Q: What does LDA give for ordered Ta0.5Nb0.5Pd in P4/mmm, no. 123 (remark: without LO-TO splitting)?
A: The highest-frequency Γ mode without LO–TO splitting is 233 cm⁻¹.

Q: What does HSE06 give for SrCoO6Br in P312 (on the lattice of SrCoO6I) (remark: without LO-TO splitting)?
A: The highest-frequency Γ mode without LO–TO splitting is 704 cm⁻¹.

Task: estimate the GFN1-xTB (tight binding) result for ordered Ga0.5Al0.5As0.75Sb0.25 in Cmm2, no. 35 (+3% uniaxial strain along [010], other dimensions held) (remark: without LO-TO splitting).
Answer: highest-frequency Γ mode without LO–TO splitting 315 cm⁻¹

Q: What does r2SCAN give for CuCdGaS3 in Cm (remark: without LO-TO splitting)?
A: The highest-frequency Γ mode without LO–TO splitting is 372 cm⁻¹.